Calculated properties

Crystal; Space group; System; Theory; Computed band gap [eV]; experiment
ordered Al0.5Ga1.5Se3; Cm; -; PBEsol+D3(BJ); 1.71; -
Ba4Au3; -; (10-11)-oriented film, roughly 9 Å in thickness, outermost Ba sites occupied by Ca; HSE; 0.00; -
MnFeCo2As2; Pmc21; -; rMS-RPBEl; 0.00; -
Mg2AlNb6C3; Cm; -; DFT-LDA; 0.00; -
zinc silicon diphosphide; Fdd2; -; M06-SX; 2.02; ZnSiP2 (chalcopyrite, I-42d): band gap 2.1 eV
CaBi2O6(11-20) surface; P-31m; 11.1 Å thick film; HSE; 2.37; -
Co2PtPd; P4/mmm; (110) surface, 5.6 Å film; GGA-PBEsol; 0.00; -
HgGa4P4Se; R3m; (11-20) surface, 3.9 Å film; r²SCAN; 2.01; -